First-principles data

## BaTiO3 perovskite, (001) film clamped to the lattice of SrMoO3, space group Cm, pseudocubic axes a ≤ b
GGA-PBEsol results
remark: not checked against measurements
avg. Ti polar shift ∥ a: 0.058 Å
mean polar off-centring of titanium along the b axis: 0.058 Å
average polar shift of Ti in the c direction: 0.152 Å

## perovskite BaTiO3 with 1 Al_Ti and 1 Ta_Ti substitutions in 8 formula units, lowest-energy config. found, stress = 0, SG Cm, pseudocubic a ≤ b ≤ c
GGA-PBEsol results
remark: not checked against measurements; includes local shifts around the defects
avg. Ti polar shift ∥ a: 0.059 Å
mean polar off-centring of titanium along the b axis: 0.059 Å
average polar shift of Ti in the c direction: 0.098 Å

## Ta-doped anatase TiO2 (4 Ta on Ti sites and 1 Ti vacancy per 12 formula units), most stable arrangement identified, P1 cell fully relaxed at 0 GPa, ideal anatase axis convention with a ≤ b
r2SCAN+rVV10 results
remark: not checked against measurements; includes local shifts around the defects
avg. Ti polar shift ∥ a: 0.016 Å
mean polar off-centring of titanium along the b axis: 0.008 Å
average polar shift of Ti in the c direction: 0.034 Å
ionic polarisation using formal charges: 1.0 μC/cm2

## 8-formula-unit anatase TiO2 supercell with 3 Sn substituted for Ti, single SQS, zero stress, space group P2, ideal anatase axes with a ≤ b
r2SCAN+rVV10 results
remark: not checked against measurements; includes local shifts around the defects
avg. Ti polar shift ∥ a: 0.002 Å
mean polar off-centring of titanium along the b axis: 0.002 Å
average polar shift of Ti in the c direction: 0.000 Å
ionic polarisation using formal charges: 0.2 μC/cm2

## rutile TiO2 with 2 In for Ti and 2 F for O in 8 formula units, lowest arrangement found, stress-free, space group Amm2, the ideal rutile cell's axes a ≤ b
DFT-LDA results
remark: not checked against measurements; undoped rutile TiO2 comes out much too soft; includes local shifts around the defects
avg. Ti polar shift ∥ a: 0.042 Å
mean polar off-centring of titanium along the b axis: 0.042 Å
average polar shift of Ti in the c direction: 0.000 Å
ionic polarisation using formal charges: 6.4 μC/cm2

## rutile TiO2 with 2 Al_Ti and 1 V_O per 8-f.u. cell, (101) film strained to lattice-match SnO2, minimum-energy configuration among those sampled, P1 space group, ideal rutile coordinate system
r2SCAN+rVV10 results
remark: not checked against measurements; undoped rutile TiO2 comes out much too soft; includes local shifts around the defects
avg. Ti polar shift ∥ a: 0.091 Å
mean polar off-centring of titanium along the b axis: 0.070 Å
average polar shift of Ti in the c direction: 0.059 Å

## perovskite SrTiO3 with 3 Ba for Sr in 8 formula units, one quasi-random cell, stress-free, space group Cm, pseudocubic axes a ≤ b ≤ c
DFT-LDA results
remark: not checked against measurements; omits the quantum motion that keeps real SrTiO3 non-polar; includes local shifts around the defects
avg. Ti polar shift ∥ a: 0.038 Å
mean polar off-centring of titanium along the b axis: 0.045 Å
average polar shift of Ti in the c direction: 0.045 Å

## rutile TiO2 with 2 Ga_Ti and 1 V_O per 8-f.u. cell, (101) film strained to lattice-match SnO2, minimum-energy configuration among those sampled, P1 space group, ideal rutile coordinate system
r2SCAN+rVV10 results
remark: not checked against measurements; for one orientation of the dopants; undoped rutile TiO2 comes out much too soft; includes local shifts around the defects
avg. Ti polar shift ∥ a: 0.132 Å
mean polar off-centring of titanium along the b axis: 0.075 Å
average polar shift of Ti in the c direction: 0.086 Å

## rutile TiO2 with 2 Al for Ti and 1 O vacancy in 16 formula units, lowest arrangement found, (101) film at -1% biaxial strain, space group P1, the ideal rutile cell's axes
r2SCAN+rVV10 results
remark: not checked against measurements; the rutile cell can't hold a distortion that may lower it; for one orientation of the dopants; undoped rutile TiO2 comes out much too soft; includes local shifts around the defects
avg. Ti polar shift ∥ a: 0.033 Å
mean polar off-centring of titanium along the b axis: 0.033 Å
average polar shift of Ti in the c direction: 0.001 Å

## rutile TiO2 with 2 Al for Ti and 1 O vacancy in 8 formula units, lowest arrangement found, (110) film at +2% biaxial strain, space group Cm, the ideal rutile cell's axes a ≤ b
r2SCAN+rVV10 results
remark: not checked against measurements; undoped rutile TiO2 comes out much too soft; includes local shifts around the defects
avg. Ti polar shift ∥ a: 0.022 Å
mean polar off-centring of titanium along the b axis: 0.022 Å
average polar shift of Ti in the c direction: 0.096 Å

## Hf-substituted perovskite SrTiO3 (2 Hf on Ti sites per 8 formula units), disorder modeled by one SQS, zero external stress, Cc space group, a ≤ b ≤ c in pseudocubic notation
r2SCAN+rVV10 results
remark: not checked against measurements; functionals give different space groups; omits the quantum motion that keeps real SrTiO3 non-polar; includes local shifts around the defects
avg. Ti polar shift ∥ a: 0.021 Å
mean polar off-centring of titanium along the b axis: 0.021 Å
average polar shift of Ti in the c direction: 0.117 Å

## 8-formula-unit anatase TiO2 supercell with 4 Zr substituted for Ti, single SQS, zero stress, space group P21, ideal anatase axes with a ≤ b
DFT-LDA results
remark: not checked against measurements; functionals disagree on how polar it is; includes local shifts around the defects
avg. Ti polar shift ∥ a: 0.017 Å
mean polar off-centring of titanium along the b axis: 0.017 Å
average polar shift of Ti in the c direction: 0.000 Å
ionic polarisation using formal charges: 0.5 μC/cm2

## PbTiO3 perovskite, film orientation (001), biaxial strain +1%, space group Amm2 (No. 38), pseudocubic frame with a ≤ b
DFT-LDA results
remark: not checked against measurements
avg. Ti polar shift ∥ a: 0.174 Å
mean polar off-centring of titanium along the b axis: 0.174 Å
average polar shift of Ti in the c direction: 0.000 Å

## rutile TiO2 with 2 Sc_Ti and 1 V_O per 8-f.u. cell, (101) film strained to lattice-match IrO2, minimum-energy configuration among those sampled, P1 space group, ideal rutile coordinate system
DFT-LDA results
remark: not checked against measurements; undoped rutile TiO2 comes out much too soft; includes local shifts around the defects
avg. Ti polar shift ∥ a: 0.044 Å
mean polar off-centring of titanium along the b axis: 0.042 Å
average polar shift of Ti in the c direction: 0.000 Å
ionic polarisation using formal charges: 6.0 μC/cm2

## perovskite BaTiO3 with 1 Si for Ti in 8 formula units, stress-free, space group Cm, pseudocubic axes a ≤ b ≤ c
GGA-PBEsol results
remark: not checked against measurements; functionals give different space groups; includes local shifts around the defects
avg. Ti polar shift ∥ a: 0.059 Å
mean polar off-centring of titanium along the b axis: 0.059 Å
average polar shift of Ti in the c direction: 0.154 Å

## rutile TiO2 with 2 Dy for Ti and 1 O vacancy in 8 formula units, lowest arrangement found, stress-free, space group Imm2, the ideal rutile cell's axes a ≤ b
GGA-PBEsol results
remark: not checked against measurements; undoped rutile TiO2 comes out much too soft; includes local shifts around the defects
avg. Ti polar shift ∥ a: 0.082 Å
mean polar off-centring of titanium along the b axis: 0.082 Å
average polar shift of Ti in the c direction: 0.000 Å
ionic polarisation using formal charges: 10.0 μC/cm2

## anatase TiO2 with 3 Si for Ti in 8 formula units, one quasi-random cell, stress-free, space group P2, the ideal anatase cell's axes a ≤ b
DFT-LDA results
remark: not checked against measurements; includes local shifts around the defects
avg. Ti polar shift ∥ a: 0.001 Å
mean polar off-centring of titanium along the b axis: 0.001 Å
average polar shift of Ti in the c direction: 0.000 Å
ionic polarisation using formal charges: 0.1 μC/cm2

## Sr5Ti4O13 (Ruddlesden-Popper), (001) film at +1% biaxial strain, space group Cmc21, the ideal Ruddlesden-Popper cell's axes a ≤ b
r2SCAN+rVV10 results
remark: not checked against measurements; functionals disagree on how polar it is; its symmetry isn't settled
avg. Ti polar shift ∥ a: 0.050 Å
mean polar off-centring of titanium along the b axis: 0.050 Å
average polar shift of Ti in the c direction: 0.000 Å

## (K, Ta) co-doped Ruddlesden-Popper Sr2TiO4 (2 K on Sr sites and 2 Ta on Ti sites per 4 formula units), lowest arrangement found, stress-free, space group Cm, the ideal Ruddlesden-Popper cell's axes a ≤ b
GGA-PBEsol results
remark: not checked against measurements; functionals disagree on whether it's polar; its symmetry isn't settled; includes local shifts around the defects
avg. Ti polar shift ∥ a: 0.027 Å
mean polar off-centring of titanium along the b axis: 0.027 Å
average polar shift of Ti in the c direction: 0.036 Å

## rutile TiO2 with 2 B_Ti and 1 V_O per 12-f.u. cell, minimum-energy configuration among those examined, no residual stress, sp. gr. P1, rutile parent-cell axes (a ≤ b)
DFT-LDA results
remark: not checked against measurements; the rutile cell is partly reconstructed; the rutile cell can't hold a distortion that may lower it; undoped rutile TiO2 comes out much too soft; includes local shifts around the defects
avg. Ti polar shift ∥ a: 0.062 Å
mean polar off-centring of titanium along the b axis: 0.033 Å
average polar shift of Ti in the c direction: 0.037 Å

## rutile TiO2 with 1 Hf for Ti in 8 formula units, (001) film at +2% biaxial strain, space group C2, the ideal rutile cell's axes a ≤ b
r2SCAN+rVV10 results
remark: not checked against measurements; functionals disagree on how polar it is; undoped rutile TiO2 comes out much too soft; includes local shifts around the defects
avg. Ti polar shift ∥ a: 0.026 Å
mean polar off-centring of titanium along the b axis: 0.026 Å
average polar shift of Ti in the c direction: 0.000 Å

## SrTiO3 perovskite, (110) layer strained to match SrMoO3 in plane, space group P1, pseudocubic setting with a ≤ b
GGA-PBEsol results
remark: not checked against measurements; omits the quantum motion that keeps real SrTiO3 non-polar
avg. Ti polar shift ∥ a: 0.070 Å
mean polar off-centring of titanium along the b axis: 0.072 Å
average polar shift of Ti in the c direction: 0.094 Å

## rutile TiO2 supercell (16 formula units) with 1 Be substituting for Ti and 2 F for O, minimum-energy configuration among those examined, no residual stress, sp. gr. P1, rutile parent-cell axes (a ≤ b)
GGA-PBEsol results
remark: not checked against measurements; the rutile cell is partly reconstructed; the rutile cell can't hold a distortion that may lower it; undoped rutile TiO2 comes out much too soft; includes local shifts around the defects
avg. Ti polar shift ∥ a: 0.031 Å
mean polar off-centring of titanium along the b axis: 0.009 Å
average polar shift of Ti in the c direction: 0.010 Å
ionic polarisation using formal charges: 11.2 μC/cm2

## Ca-substituted perovskite SrTiO3 (4 Ca on Sr sites per 8 formula units), single SQS, (001) film under +2% biaxial strain, space group Pm, pseudocubic axes a ≤ b
r2SCAN+rVV10 results
remark: not checked against measurements; the perovskite cell's tilts and polarity may come from its cation order; for one orientation of the dopants; omits the quantum motion that keeps real SrTiO3 non-polar; includes local shifts around the defects
avg. Ti polar shift ∥ a: 0.176 Å
mean polar off-centring of titanium along the b axis: 0.098 Å
average polar shift of Ti in the c direction: 0.000 Å